monoclinic PtAg4Au3 (C2/m) / r2SCAN meta-GGA / interband ε2 (3 eV) 7.2 / interband ε2 (5 eV) 4.7
La2YSnN (P4/mmm) / r2SCAN+rVV10 / interband ε2 (0.5 eV) 3.6 / interband ε2 (0.75 eV) 20 / interband ε2 (1 eV) 29 / interband ε2 (1.25 eV) 21 / interband ε2 (1.5 eV) 12 / interband ε2 (2 eV) 9.9
La2Pd3ZnAl4 (P-4m2) / r2SCAN meta-GGA / interband ε2 (0.5 eV) 95 / interband ε2 (0.75 eV) 43 / interband ε2 (1 eV) 33 / interband ε2 (1.25 eV) 25 / interband ε2 (1.5 eV) 20 / interband ε2 (2 eV) 13
monoclinic Ag2TeSe2 (C2/m) / r2SCAN+rVV10 / interband ε2 (0.5 eV) 7.7 / interband ε2 (0.75 eV) 6.8 / interband ε2 (1 eV) 11 / interband ε2 (1.25 eV) 14 / interband ε2 (1.5 eV) 15 / interband ε2 (2 eV) 19
TaMo (Cmmm) / r2SCAN meta-GGA / interband ε2 (3 eV) 18 / interband ε2 (5 eV) 18
Y6CuAl2 (P42/mnm) / r2SCAN meta-GGA / interband ε2 (3 eV) 9.1 / interband ε2 (5 eV) 5.3
tetragonal Mg4In2N (I41/amd) / r2SCAN meta-GGA / interband ε2 (3 eV) 21 / interband ε2 (5 eV) 4.2
Zr2PtGa8 (P4/mmm) / r2SCAN meta-GGA / interband ε2 (3 eV) 19 / interband ε2 (5 eV) 11
monoclinic Ta3CS3 (P21/m) / r2SCAN meta-GGA / interband ε2 (0.5 eV) 15 / interband ε2 (0.75 eV) 12 / interband ε2 (1 eV) 13 / interband ε2 (1.25 eV) 16 / interband ε2 (1.5 eV) 13 / interband ε2 (2 eV) 19
Ni2PtSi (Fmmm) / r2SCAN meta-GGA / interband ε2 (0.5 eV) 53 / interband ε2 (0.75 eV) 41 / interband ε2 (1 eV) 47 / interband ε2 (1.25 eV) 45 / interband ε2 (1.5 eV) 43 / interband ε2 (2 eV) 28
orthorhombic Zr2Co5B4 (Fmmm) / r2SCAN meta-GGA / interband ε2 (0.5 eV) 46 / interband ε2 (0.75 eV) 32 / interband ε2 (1 eV) 37 / interband ε2 (1.25 eV) 34 / interband ε2 (1.5 eV) 27 / interband ε2 (2 eV) 22
rhombohedral Sc4RuCu2Al (R-3m) / r2SCAN meta-GGA / interband ε2 (3 eV) 11 / interband ε2 (5 eV) 10
tetragonal Sr2AuZn4Ga3 (P-4m2) / r2SCAN meta-GGA / interband ε2 (3 eV) 9.1 / interband ε2 (5 eV) 5.4
cubic MnRuIrSn (F-43m) / r2SCAN meta-GGA / interband ε2 (3 eV) 18 / interband ε2 (5 eV) 8.2
VFe4Rh (F-43m) / r2SCAN meta-GGA / interband ε2 (0.5 eV) 59 / interband ε2 (0.75 eV) 62 / interband ε2 (1 eV) 54 / interband ε2 (1.25 eV) 41 / interband ε2 (1.5 eV) 35 / interband ε2 (2 eV) 27
orthorhombic Ca6PdAg5 (Cmmm) / r2SCAN meta-GGA / interband ε2 (3 eV) 4.2 / interband ε2 (5 eV) 3.1